Computed values

With HSEsol, we obtain for the C_i[0] defect in Pd2AuAgSn4 [#164] (periodic cell with 32 atoms) a density of states within about 0.4 eV of the Fermi level of 0.322 states/eV per atom.
Calculations on Nb2RuB2 [P4/mnc] with BEEF-vdW yield a density of states within about 0.4 eV of the Fermi level of 0.573 states/eV per atom.
Calculations on Y2Pd3AgAl4 [#115] with DFT (r2SCAN) yield a density of states within about 0.4 eV of the Fermi level of 0.567 states/eV per atom.
Calculations on a neutral Co vacancy (site 2 of 3) in Co5CuAl6 [Cmmm] (36-atom cell) with DFT (r2SCAN) (remark: doubtful) yield a density of states within about 0.4 eV of the Fermi level of 0.359 states/eV per atom, a spin polarisation near the Fermi level of 5.41 %, a net spin moment of the cell of 4.465 μB and a largest spin moment on one atom of 0.973 μB.